At the derived from AFQMC on cohesion (with the RPA's size correction) level, Ag2CuAsS4 (space group I-42m, no. 121) shows an electron correlation contribution to the cohesive energy of 1.89 eV/atom.